Relaxed structures from a DFT study of atomic C adsorbed on Rh(211) precovered with 9.4 CO per nm²

They can include metastable forms and reference structures, such as a clean host or a free molecule. Learned potentials proposed many of the starting structures, and made any amorphous part.

A slab (C11O10Rh72), relaxed in rev-vdW-DF2 with the first 36 atoms held:
93
Lattice="10.4379 0 0 -2.0876 10.227 0 0 0 25" pbc="T T F"
Rh 9.394 0.852 6
Rh 7.307 2.557 6
Rh 5.219 4.261 6
Rh 3.131 5.966 6
Rh 1.044 7.67 6
Rh -1.044 9.375 6
Rh 3.479 0 6.778
Rh 1.392 1.704 6.778
Rh -0.696 3.409 6.778
Rh 7.654 5.114 6.778
Rh 5.567 6.818 6.778
Rh 3.479 8.523 6.778
Rh 5.915 0.852 7.556
Rh 3.827 2.557 7.556
Rh 1.74 4.261 7.556
Rh -0.348 5.966 7.556
Rh 8.002 7.67 7.556
Rh 5.915 9.375 7.556
Rh 0 0 8.334
Rh 8.35 1.704 8.334
Rh 6.263 3.409 8.334
Rh 4.175 5.114 8.334
Rh 2.088 6.818 8.334
Rh 0 8.523 8.334
Rh 2.436 0.852 9.112
Rh 0.348 2.557 9.112
Rh 8.698 4.261 9.112
Rh 6.611 5.966 9.112
Rh 4.523 7.67 9.112
Rh 2.436 9.375 9.112
Rh 6.959 0 9.89
Rh 4.871 1.704 9.89
Rh 2.783 3.409 9.89
Rh 0.696 5.114 9.89
Rh -1.392 6.818 9.89
Rh 6.959 8.523 9.89
Rh 9.393 0.846 10.64
Rh 7.305 2.555 10.635
Rh 5.213 4.259 10.64
Rh 3.125 5.961 10.638
Rh 1.042 7.669 10.615
Rh -1.048 9.367 10.638
Rh 1.382 1.684 11.43
Rh 9.743 3.393 11.446
Rh 7.638 5.111 11.447
Rh 5.549 6.805 11.43
Rh 3.474 8.521 11.429
Rh 1.392 10.222 11.429
Rh 5.915 0.853 12.187
Rh 3.828 2.564 12.216
Rh 1.756 4.221 12.208
Rh -0.377 5.93 12.173
Rh 7.959 7.678 12.208
Rh 5.922 9.377 12.216
Rh 8.354 1.704 12.974
Rh 6.262 3.413 12.974
Rh 4.16 5.107 12.988
Rh 2.148 6.812 13.01
Rh -0.018 8.581 13.01
Rh 8.347 10.211 12.988
Rh 8.631 4.179 13.723
Rh 2.445 0.84 13.792
Rh 0.318 2.489 13.844
Rh 6.55 5.923 13.844
C 0.369 6.843 13.821
Rh 4.509 7.677 13.792
Rh 2.446 9.387 13.933
Rh 7.045 0.11 14.559
Rh 4.962 1.811 14.559
Rh 2.823 3.486 14.623
Rh 7.026 8.576 14.623
Rh 0.649 5.052 14.671
Rh 8.995 6.76 14.671
C 3.296 8.164 15.315
C 1.078 9.978 15.316
C 0.102 1.934 15.6
C 6.051 5.603 15.601
C 6.655 1.759 15.681
C -0.921 5.264 15.984
C 3.987 2.713 16.09
C 2.089 4.7 16.068
C 8.363 8.102 16.067
C 6.034 9.559 16.09
O 3.16 7.85 16.436
O 0.799 9.783 16.437
O 7.161 2.378 16.534
O -0.016 1.611 16.697
O 5.758 5.423 16.698
O 9.165 4.833 17.011
O 2.31 5.065 17.152
O 8.678 8.393 17.151
O 4.046 2.673 17.254
O 5.981 9.607 17.254

A slab (C11O10Rh72), relaxed in rev-vdW-DF2 with the first 36 atoms held:
93
Lattice="10.4379 0 0 -2.0876 10.227 0 0 0 25" pbc="T T F"
Rh 9.394 0.852 6
Rh 7.307 2.557 6
Rh 5.219 4.261 6
Rh 3.131 5.966 6
Rh 1.044 7.67 6
Rh -1.044 9.375 6
Rh 3.479 0 6.778
Rh 1.392 1.704 6.778
Rh -0.696 3.409 6.778
Rh 7.654 5.114 6.778
Rh 5.567 6.818 6.778
Rh 3.479 8.523 6.778
Rh 5.915 0.852 7.556
Rh 3.827 2.557 7.556
Rh 1.74 4.261 7.556
Rh -0.348 5.966 7.556
Rh 8.002 7.67 7.556
Rh 5.915 9.375 7.556
Rh 0 0 8.334
Rh 8.35 1.704 8.334
Rh 6.263 3.409 8.334
Rh 4.175 5.114 8.334
Rh 2.088 6.818 8.334
Rh 0 8.523 8.334
Rh 2.436 0.852 9.112
Rh 0.348 2.557 9.112
Rh 8.698 4.261 9.112
Rh 6.611 5.966 9.112
Rh 4.523 7.67 9.112
Rh 2.436 9.375 9.112
Rh 6.959 0 9.89
Rh 4.871 1.704 9.89
Rh 2.783 3.409 9.89
Rh 0.696 5.114 9.89
Rh -1.392 6.818 9.89
Rh 6.959 8.523 9.89
Rh 9.396 0.85 10.636
Rh 7.302 2.552 10.633
Rh 5.21 4.26 10.645
Rh 3.127 5.96 10.639
Rh 1.043 7.667 10.617
Rh -1.051 9.366 10.636
Rh 1.379 1.683 11.427
Rh 9.741 3.392 11.448
Rh 7.64 5.108 11.438
Rh 3.471 8.518 11.417
Rh 1.388 10.224 11.425
Rh 5.539 6.81 11.464
Rh 5.922 0.857 12.177
Rh 3.821 2.564 12.217
Rh 1.753 4.219 12.209
Rh -0.375 5.931 12.176
Rh 7.957 7.673 12.208
Rh 5.921 9.369 12.216
Rh 8.351 1.698 12.969
Rh 6.262 3.408 12.974
Rh 4.159 5.097 12.993
Rh 2.151 6.824 13.009
Rh -0.023 8.583 13.013
Rh 8.341 10.207 12.987
Rh 8.635 4.177 13.717
Rh 2.425 0.84 13.813
Rh 0.312 2.483 13.845
C 0.379 6.851 13.828
Rh 2.457 9.42 13.791
Rh 6.559 5.901 13.861
Rh 4.489 7.66 13.863
Rh 4.953 1.787 14.547
Rh 7.033 0.089 14.553
Rh 2.817 3.473 14.629
Rh 7.027 8.577 14.619
Rh 0.652 5.051 14.67
Rh 9 6.762 14.67
C 1.146 9.904 15.241
C 0.102 1.929 15.601
C 6.175 5.462 15.615
C 3.793 7.582 15.583
C 6.64 1.736 15.675
C -0.912 5.266 15.985
C 3.959 2.662 16.087
C 2.027 4.605 16.105
C 8.38 8.114 16.057
C 6.064 9.596 16.081
O 0.943 9.613 16.36
O 7.146 2.351 16.531
O -0.01 1.612 16.701
O 5.93 5.227 16.714
O 3.411 7.517 16.668
O 9.176 4.835 17.013
O 8.706 8.423 17.132
O 4.01 2.587 17.25
O 2.189 4.894 17.223
O 6.039 9.675 17.245

A slab (C11O10Rh72), relaxed in rev-vdW-DF2 with the first 36 atoms held:
93
Lattice="10.4379 0 0 -2.0876 10.227 0 0 0 25" pbc="T T F"
Rh 9.394 0.852 6
Rh 7.307 2.557 6
Rh 5.219 4.261 6
Rh 3.131 5.966 6
Rh 1.044 7.67 6
Rh -1.044 9.375 6
Rh 3.479 0 6.778
Rh 1.392 1.704 6.778
Rh -0.696 3.409 6.778
Rh 7.654 5.114 6.778
Rh 5.567 6.818 6.778
Rh 3.479 8.523 6.778
Rh 5.915 0.852 7.556
Rh 3.827 2.557 7.556
Rh 1.74 4.261 7.556
Rh -0.348 5.966 7.556
Rh 8.002 7.67 7.556
Rh 5.915 9.375 7.556
Rh 0 0 8.334
Rh 8.35 1.704 8.334
Rh 6.263 3.409 8.334
Rh 4.175 5.114 8.334
Rh 2.088 6.818 8.334
Rh 0 8.523 8.334
Rh 2.436 0.852 9.112
Rh 0.348 2.557 9.112
Rh 8.698 4.261 9.112
Rh 6.611 5.966 9.112
Rh 4.523 7.67 9.112
Rh 2.436 9.375 9.112
Rh 6.959 0 9.89
Rh 4.871 1.704 9.89
Rh 2.783 3.409 9.89
Rh 0.696 5.114 9.89
Rh -1.392 6.818 9.89
Rh 6.959 8.523 9.89
Rh 9.394 0.85 10.645
Rh 7.307 2.554 10.635
Rh 5.213 4.258 10.643
Rh 3.123 5.961 10.64
Rh 1.047 7.669 10.616
Rh -1.05 9.362 10.641
Rh 1.383 1.681 11.427
Rh 7.648 5.105 11.424
Rh 5.54 6.813 11.432
Rh 3.47 8.518 11.439
Rh 1.395 10.218 11.429
Rh -0.693 3.39 11.453
Rh 5.917 0.849 12.19
Rh 3.832 2.561 12.214
Rh 1.756 4.215 12.2
Rh -0.376 5.932 12.168
Rh 7.958 7.684 12.191
Rh 5.91 9.371 12.22
Rh 8.346 1.707 12.978
Rh 6.265 3.416 12.983
Rh 4.154 5.08 13.002
Rh 2.152 6.81 13.011
Rh -0.013 8.58 13.008
Rh 8.344 10.209 12.992
Rh 6.567 5.938 13.739
Rh 2.45 0.843 13.775
Rh 0.315 2.47 13.843
Rh 8.617 4.19 13.77
C 0.379 6.851 13.831
Rh 4.502 7.625 13.947
Rh 2.45 9.383 13.94
Rh 7.042 0.111 14.565
Rh 4.959 1.816 14.566
Rh 2.808 3.471 14.627
Rh 0.653 5.036 14.616
Rh 8.976 6.778 14.62
Rh 7.035 8.591 14.623
C 5.32 6.28 15.261
C 1.063 10.016 15.314
C 3.204 8.182 15.391
C 0.103 1.893 15.593
C 6.634 1.728 15.721
C 9.286 5.062 15.734
C 4.049 2.81 16.087
C 1.988 4.643 16.084
C 8.354 8.042 16.077
C 6.042 9.565 16.093
O 5.185 5.913 16.365
O 0.772 9.835 16.434
O 2.974 7.918 16.506
O 7.119 2.306 16.611
O -0.013 1.558 16.686
O 8.964 4.64 16.783
O 4.163 2.853 17.245
O 2.14 4.965 17.192
O 8.654 8.295 17.174
O 5.984 9.595 17.258

A slab (C11O10Rh72), relaxed in rev-vdW-DF2 with the first 36 atoms held:
93
Lattice="10.4379 0 0 -2.0876 10.227 0 0 0 25" pbc="T T F"
Rh 9.394 0.852 6
Rh 7.307 2.557 6
Rh 5.219 4.261 6
Rh 3.131 5.966 6
Rh 1.044 7.67 6
Rh -1.044 9.375 6
Rh 3.479 0 6.778
Rh 1.392 1.704 6.778
Rh -0.696 3.409 6.778
Rh 7.654 5.114 6.778
Rh 5.567 6.818 6.778
Rh 3.479 8.523 6.778
Rh 5.915 0.852 7.556
Rh 3.827 2.557 7.556
Rh 1.74 4.261 7.556
Rh -0.348 5.966 7.556
Rh 8.002 7.67 7.556
Rh 5.915 9.375 7.556
Rh 0 0 8.334
Rh 8.35 1.704 8.334
Rh 6.263 3.409 8.334
Rh 4.175 5.114 8.334
Rh 2.088 6.818 8.334
Rh 0 8.523 8.334
Rh 2.436 0.852 9.112
Rh 0.348 2.557 9.112
Rh 8.698 4.261 9.112
Rh 6.611 5.966 9.112
Rh 4.523 7.67 9.112
Rh 2.436 9.375 9.112
Rh 6.959 0 9.89
Rh 4.871 1.704 9.89
Rh 2.783 3.409 9.89
Rh 0.696 5.114 9.89
Rh -1.392 6.818 9.89
Rh 6.959 8.523 9.89
Rh 9.396 0.857 10.611
Rh 7.299 2.55 10.644
Rh 3.129 5.965 10.634
Rh 1.044 7.665 10.635
Rh -1.048 9.37 10.633
Rh 5.209 4.25 10.651
Rh 1.387 1.703 11.435
Rh 9.738 3.4 11.416
Rh 7.652 5.096 11.421
Rh 5.555 6.806 11.427
Rh 3.457 8.515 11.426
Rh 1.387 10.217 11.435
Rh 5.885 0.854 12.215
Rh 3.849 2.558 12.223
Rh 1.735 4.26 12.193
Rh -0.345 5.984 12.21
Rh 8.013 7.638 12.203
Rh 5.877 9.333 12.185
Rh 0.083 0.001 13.006
Rh 8.341 1.769 13.005
Rh 4.147 5.088 12.967
Rh 2.079 6.803 12.968
Rh 0.004 8.529 12.98
Rh 6.248 3.39 13.106
Rh 2.442 0.831 13.731
C 8.721 0.028 13.792
Rh 8.71 4.283 13.764
Rh 6.575 5.949 13.845
Rh 4.465 7.571 13.798
Rh 0.335 2.551 13.874
Rh 2.398 9.289 13.861
Rh 2.781 3.435 14.544
Rh 4.878 1.645 14.591
Rh 0.746 5.149 14.569
Rh -1.333 6.916 14.57
Rh 6.977 8.532 14.737
Rh 4.856 10.186 14.744
C 7.011 4.192 14.904
C 5.177 6.376 15.242
C -0.14 2.151 15.616
C 2.078 8.688 15.585
C 3.374 2.058 15.9
C 8.653 8.347 15.905
C 2.119 4.676 16.006
C -0.478 5.819 16.04
O 6.921 3.909 16.052
C 6.038 1.156 16.161
O 4.898 6.099 16.346
C 5.721 9.117 16.264
O 9.997 1.902 16.698
O 1.898 8.339 16.665
O -1.343 8.889 16.84
O 3.017 1.672 16.949
O 2.356 4.943 17.114
O -0.668 5.611 17.174
O 6.153 1.352 17.302
O 5.591 8.908 17.399
